First-principles data

gallium monoarsenide (GaAs), As_Ga-Te_As pair by HSE06 hybrid DFT (remark: shallow levels aren't counted) -> highest stable charge state q_max 1 e, most negative stable charge state 0 e
CuC₃NH₄I in P-1, triclinic, V_I center by r²SCAN+rVV10 with HSE06 band edges (remark: further charges may be stable) -> zero-phonon line for hole capture in charge state -1 1.59 eV, relaxation energy for hole capture in charge state -1 0.33 eV, mean phonon energy of the q → q + 1 hole-capture transition with q = -1 37 meV, classical NMP hole-capture barrier (initial charge state -1) 1.19 eV, Eem (radiative h⁺ capture, initial charge -1) 1.26 eV, photoluminescence linewidth at 300 K for recombination of a valence-band hole with the defect in charge state -1 0.33 eV
aluminium trichloride (AlCl₃) in C2/m, monoclinic, (110) surface, outermost layer Cl, subsurface Al, from the bulk band edges by r²SCAN+rVV10 -> E_vac − E_CBM 3.46 eV
CaSc2O4 in Cmcm, O vacancy, site 4c at 0 0.45 0.25 by r²SCAN with HSE06 band edges (remark: further charges may be stable) -> (1+/2+) level relative to the valence band maximum 2.98 eV, (1+/2+) level's depth below the conduction band minimum 1.50 eV, (0/1+) level relative to the valence band maximum 4.34 eV, (0/1+) level's depth below the conduction band minimum 0.15 eV